Calculated properties

zinc-blende ZnO was studied in r2SCAN+D3(BJ) (remark: doubtful: it includes the strain energy of another functional's geometry), where its energy relative to the wurtzite structure equals 8.70 meV/atom.

NaCl-type gallium(III) nitride was studied in PET-MAD-S 1.6 (machine-learned potential), where its energy relative to the wurtzite structure equals 466.0 meV/atom.

Within optB88-vdW, cadmium(II) sulfide (P-6m2) is found to have an energy relative to the wurtzite structure of 261.1 meV/atom.

Within DFT (PBEsol), zinc-blende aluminium phosphide is found to have an energy relative to the wurtzite structure of -3.18 meV/atom.

Within WC, rock-salt indium(III) nitride (Fm-3m) (remark: doubtful: it includes the strain energy of another functional's geometry) is found to have an energy relative to the wurtzite structure of 166.8 meV/atom.

Within DFT (r2SCAN), rock-salt aluminum nitride is found to have an energy relative to the wurtzite structure of 168.2 meV/atom.

boron nitride (P-6m2) was studied in DFT (r2SCAN) (remark: doubtful: it includes the strain energy of another functional's geometry), where its energy relative to the wurtzite structure equals 2696 meV/atom.

Within DFT (r2SCAN), 6H-silicon carbide (started as P63mc) (remark: doubtful: it includes the strain energy of another functional's geometry) is found to have an energy relative to the wurtzite structure of -3.87 meV/atom.

BeO (Fm-3m) was studied in DFT (r2SCAN) (remark: doubtful: it includes the strain energy of another functional's geometry), where its energy relative to the wurtzite structure equals 486.8 meV/atom.